First-principles data

| Crystal | System | Method | Remark | Workfunction [eV] |
|---|---|---|---|---|
| HfSe2Te2Ti | freestanding sheet, at the lattice parameters of HfZrSe2Te2 | WC | doubtful | 5.02 |
| NbTe4W | freestanding sheet | LDA | - | 5.23 |
| CuS | freestanding sheet, at the lattice parameters of FeS | PBE | - | 6.16 |
| Mn2VSbTe5 | sheet, +1% biaxial strain in its plane | PBEsol | doubtful | 4.95 |
| Br4CoCr3S4 | freestanding sheet | PBE | - | 5.71 |
| Pt3Se4Te2 | freestanding sheet | r²SCAN | doubtful | 4.97 |
| HfS2Se2Sn | freestanding sheet | PBE | - | 5.87 |
| MoPtS4 | freestanding sheet | PBE | - | 5.22 |
| S4Sc2Zn | freestanding sheet, at the lattice parameters of ZnIn2S4 | LDA | doubtful | 6.95 |
| MoTe4Zr | freestanding sheet | PBEsol | - | 4.79 |
| TaSe2 | sheet | PBE | - | 5.39 |
| NbS2 | freestanding sheet | PBEsol | - | 5.32 |